Calculated properties

formula & space group & theory & remark & formation energy [eV/atom] & expt. \\
\hline
Ti6C2N & P42/mnm & N12 & - & -0.88 & - \\
Pd3PtSe6Te2 & P1 & r2SCAN+D3(BJ) & - & -0.36 & - \\
GaMg2 & R32 & SCAN+rVV10 & doubtful: it includes the strain energy of another functional's geometry & -0.09 & GaMg2 (P-62c): formation enthalpy -35.1 kJ/mol (referred to solid Mg and solid Ga) \\
Ag2Ga2STe3 & C2 & r²SCAN & - & -0.39 & - \\
In8SSe3 & Cm & HSE06 & - & -0.33 & - \\
As2Pd4Sc & P4_2/mnm & HSE06 & doubtful: it includes the strain energy of another functional's geometry & -0.79 & - \\
ZnPbF6 & R-3 & r2SCAN+rVV10 & doubtful: it includes the strain energy of another functional's geometry & -2.32 & - \\
AgCu3 & Imma & r²SCAN & - & 0.09 & - \\